Calculated properties

| crystal | system | method | remark | lower limit of log10 of the uptake rate on oxidised TiN over that on SiO2 at 150 °C | upper estimate of the log10 relative uptake rate, surface-oxidized TiN versus SiO2, at 150 °C |
|---|---|---|---|---|---|
| TiN(111) with a monolayer of O occupying the next N sites and an H:O ratio of 1:3 in that layer, versus amorphous SiO2 with 4.1 OH per nm² | initial uptake of (ethylcyclopentadienyl)(pyrrolyl)ruthenium with no inhibitor, precursor at 10 Pa | transition-state theory on r²SCAN+rVV10 (no better than guessing on published processes) | this method missed its lab check on sticking probabilities; first steps on ideal surfaces, not a film's selectivity; one patch of a glass that a learned potential made; the limits are for a further step that takes 1 s or no time; the slab has a lower form; this approach missed its lab check on selectivity; uptake on SiO2 is rough; uptake on oxidised TiN may be too high | -9.0 | 7.1 |